UFe4Al8 in I4/mmm by r2SCAN (remark: doubtful: the cell isn't fully relaxed) => theoretical band gap 0.00 eV
V2TiN in P4/nmm by r²SCAN+SOC => theoretical band gap 0.00 eV